Crystal	Space group	System	Functional	Remark	Result
VAu3	#194	(0001) surface plane, 4.6 Å film	GGA-PBEsol	not the ground state	E_surf 1.18 J m-2
Ba4Ni	Fdd2	-	r²SCAN	-	average DOS within approximately ±0.4 eV of the Fermi level 0.938 states/eV per atom
ZnCu2Ag12	#71	-	MACE-MPA-0 (machine-learned potential)	-	K0 85 GPa
CsCl-type ruthenium monosilicide	#221	Sc at the Ru position, 1 in 16	r²SCAN	-	substitution energy 2.32 eV